Calculated properties

crystal & system & theory & remark & infrared intensity per cell for polarization perpendicular to the surface [km/mol] \\
\hline
bare Ru(0001) surface & band of the antisymmetric C-H stretch of CH3 bonded to Ga (4 modes per cell) at the reacting site after the step GaMe3 → GaMe2* + Me*, 1.0 nm² cell & rev-vdW-DF2 & not checked against measurements; the product may have lower forms & 3.0 \\